Simulation summary

thermal ALD of Mo5Si3 on Si-terminated Mo5Si3(110) from Mo(C6H6)2, then SiH2I2 (doses: 10 Pa for 2 s then 100 Pa for 10 s, with 5 s purges) was studied in a mean-field microkinetic model on rev-vdW-DF2 (worse than guessing on published processes) (remark: this model missed its lab check; the model has no sink for the precursor's carbon, so any that stays limits growth; some by-products' volatility is assumed; no growth of Mo5Si3, with solid SiC favoured; that may be false, as this functional puts deposition too far uphill), where its net Mo atom uptake per ALD cycle at 400 °C equals 0.0060 atoms/nm² and its net Si atom uptake per ALD cycle at 400 °C equals 0.012 atoms/nm².
Within a mean-field microkinetic model on RPBE//rev-vdW-DF2 (worse than guessing on published processes), MoSi2 deposited by thermal ALD (MoF5 pulse, then SiH4 pulse) on Mo/Si-terminated tetragonal MoSi2(110) (doses: 10 Pa for 2 s then 100 Pa for 10 s, with 5 s purges) (remark: this model missed its lab check; growth from the precursor alone may be false; some by-products' volatility is assumed; no growth of MoSi2; that may be false, as this functional puts deposition too far uphill; the amount may depend on the film's assumed reach) is found to have a net Mo atom uptake per ALD cycle at 100 °C of 0.068 atoms/nm² and a net Si atom uptake per ALD cycle at 100 °C of 0.14 atoms/nm².